TaReSi (Ima2), r2SCAN structure, axes c < a < b / r2SCAN + Boltzmann transport with a constant mean free path (remark: not checked against measurements) / three-axis average of the transverse orbital MR at a field-mean free path product of 100 T nm: 1.4 % / three-axis average of the transverse orbital MR at a field-mean free path product of 1000 T nm: 50 % / longitudinal orbital magnetoresistance Δρ/ρ at Bℓ = 100 T nm, averaged over three axes: 0.34 % / longitudinal orbital magnetoresistance Δρ/ρ at Bℓ = 1000 T nm, averaged over three axes: 7.2 %
one tantalum atom on an unsupported, defect-free monolayer of 1H-NbS2, transition state for permeation through the layer / rev-vdW-DF2 / energy cost of deforming the sheet: 6.33 eV
bare CoSi2(111) slab whose topmost trilayer is Si–Co–Si, O atom (in OS; bonded to S, and to Si of the surface) of reacted SOCl2 (split into OS (on Co and Si) and 2 × Cl (on Co and Si)), surface coverage 0.91 nm⁻² / r2SCAN ΔSCF on r2SCAN+rVV10 geometries (remark: its lab check passed, but had no case like this; other products may be lower) / O 1s core-electron binding energy (CEBE) from EF on a scale anchored to one measured line: 530.84 eV
InGaZnO4 in a low-density amorphous state at 5.53 g/cm³, O atom (bonded to 1 Ga and 2 Zn; 1.74 Å from the defect) at interstitial H (charge +1; as a hydroxyl; nearest metals Zn at 2.5 Å, In at 2.6 Å, Zn at 2.6 Å, Ga at 2.7 Å and Zn at 2.9 Å) / r2SCAN (remark: such values missed their lab check; a learned potential made the glass; the structure isn't a minimum in HSE06; includes a lasting rearrangement of the glass) / C_Q(¹⁷O): 3.56 MHz / EFG asymmetry parameter η: 0.30
the aqueous cleavage of the Ge-N bond of Ge(OH)3-NHGeH3 (a cluster model of germanium oxynitride) by HF, 3 further explicit waters, etchant at 1 mol/L, associative path / ωB97M-V/SMD//B3LYP-D4 (remark: this method missed its lab check) / Gibbs free energy of the reactant complex relative to the separated reactants at 25 °C: 5.3 kJ mol⁻¹ / relative Gibbs energy of TS1 (Ge-F formation, 25 °C, separated reactants taken as zero): 12.6 kJ mol⁻¹ / relative Gibbs energy of the intermediate adduct (25 °C, separated reactants taken as zero): -34.0 kJ mol⁻¹ / Gibbs energy of the Ge–N cleavage transition state (TS2) at 25 °C measured from the reactants at infinite separation: 7.6 kJ mol⁻¹ / Gibbs free energy of the product complex relative to the separated reactants at 25 °C: -40.4 kJ mol⁻¹
P(OEt)3 adsorbed on α-cristobalite SiO2(101) with 4.9 single silanols per nm², associative (non-dissociative) adsorption at 0.61 nm⁻² / rev-vdW-DF2//r2SCAN+rVV10 (remark: the same calculation in r2SCAN+rVV10 missed its lab check) / adsorption energy E_ads (negative = exothermic): -0.96 eV
gas-phase dissociative electron attachment e⁻ + aniline → C6H6N (SMILES [NH]c1ccccc1) + H⁻ / CCSD(T)//ωB97X-D3(BJ) (remark: not checked against measurements) / thermodynamic threshold (T = 0 K): 3.16 eV
Σ15 (5-12)[11-2] symmetric tilt grain boundary in bcc Mo / LAK + Landauer transport (remark: the same calculation in r2SCAN missed its lab check) / Sharvin-corrected specific resistance: 0.959 fΩ m² / mean probability of electron backscattering at the interface: 53.0 % / ballistic Landauer conductance per unit area: 0.5524 ×10¹⁵ S/m²